DFT results

Formula & Symmetry & Method & Result \\
\hline
BaCa2ZnO4 & Cmcm & r2SCAN & CBM effective mass 0.67 m0 \\
base-centered orthorhombic (BCO) TiNi & - & r2SCAN & interband ε2 at 3 eV 25; interband ε2 at 5 eV 9.3 \\
Ag4Sn & I4/m & r2SCAN & average Bader charge of Ag -0.07 e; average Bader charge of Sn 0.27 e \\
RbB6 & Pm-3m & r2SCAN & formation energy -0.01 eV per atom \\